- Ni<sub>6</sub>Sc<sub>2</sub>B (Fm-3m, cubic): WC (remark: doubtful: the average over energy may be far from the value at the Fermi level itself, and can even change the other way) DOS within ~0.2 eV of E<sub>F</sub> 0.702 states/eV per atom